Formula	Space group	Method	K0 [GPa]
LiNi4Sb	F-43m	PET-OMat-S (machine-learned potential)	131